Simulation summary

[PBEsol] Sc5LuSe4P4 (space group P-1, No. 2): E_form = -1.4 eV atom⁻¹
[AM05] SnCa2Ba (space group Cmcm, No. 63): E_form = -0.5 eV atom⁻¹